Computed values

Task: estimate the r2SCAN+rVV10 result for a free-standing (111) slab of polar orthorhombic (Pca21) HfO₂ with 6 cation layers (polar axis c, with 1 × (OH⁻ added on the positive face and H⁺ added on the negative face), doped with 2 N for O and 1 O vacancy per 45 Å² cell, dopants in the outermost cation layer at the polarization's negative face) (remark: not checked against measurements; includes a lasting rearrangement of the host).
Answer: mean number of cations bound to NH 3, mean bond length of NH 2.30 Å, mean Bader charge of NH -1.25 e, average cation coordination of N 3, average N bond length 2.100 Å and mean Bader charge q_B of nitrogen -1.67 e